{"compound": "gaseous InCl2(OH)", "system": "name: dichloro(hydroxo)indium", "method": "G0W0@ωB97X-D3(BJ)//ωB97X-D3(BJ)", "remark": "not checked against measurements", "EB of occupied level 2 (numbered from the HOMO, degenerate levels grouped) [eV]": 11.9, "EB of occupied level 3 (numbered from the HOMO, degenerate levels grouped) [eV]": 12.0, "EB of occupied level 4 (numbered from the HOMO, degenerate levels grouped) [eV]": 12.6, "EB of occupied level 5 (numbered from the HOMO, degenerate levels grouped) [eV]": 12.6, "EB of occupied level 6 (numbered from the HOMO, degenerate levels grouped) [eV]": 13.1, "EB of occupied level 7 (numbered from the HOMO, degenerate levels grouped) [eV]": 14.8}
{"compound": "gaseous Al(CF3)", "system": "name: (trifluoromethyl)aluminium", "method": "G0W0@ωB97X-D3(BJ)//ωB97X-D3(BJ)", "remark": "not checked against measurements", "EB of occupied level 2 (numbered from the HOMO, degenerate levels grouped) [eV]": 12.9, "EB of occupied level 3 (numbered from the HOMO, degenerate levels grouped) [eV]": 14.7, "EB of occupied level 4 (numbered from the HOMO, degenerate levels grouped) [eV]": 15.2, "EB of occupied level 5 (numbered from the HOMO, degenerate levels grouped) [eV]": 16.2, "EB of occupied level 6 (numbered from the HOMO, degenerate levels grouped) [eV]": 18.7, "EB of occupied level 7 (numbered from the HOMO, degenerate levels grouped) [eV]": 19.3}